Formula & Functional & Remark & Schottky barrier Φ_n [eV] & Schottky barrier Φ_p [eV] \\
\hline
molybdenum(110) [Im-3m]/niobium dioxide (100) [I41/a] stack & r2SCAN+rVV10 with HSE06 band edges & this method failed a lab check: a barrier's change between two metals on one substrate & 0.336 & 1.18 \\
yttrium monosilicide/InAlAs2(001) interface & r2SCAN with HSE06 band edges & this method failed a lab check: a barrier's change between two contacts on one III–V crystal; this method failed a lab check: a barrier's change between two nitrides or other such compounds on Si or Ge & 0.303 & 1.06 \\
discandium carbide (0001) [P-3m1]/germanium monosulfide (100) [Pnma] stack & r2SCAN+rVV10 with HSE06 band edges & this method failed a lab check: a barrier's change between two metals on one substrate & 0.522 & 1.17 \\
zirconium(10-11) [P63/mmc]/sodium lutetium sulfide (0001) [R-3m] stack, lattice match 2 & r2SCAN+rVV10 with HSE06 band edges & this method failed a lab check: a barrier's change between two metals on one substrate & 0.506 & 2.74 \\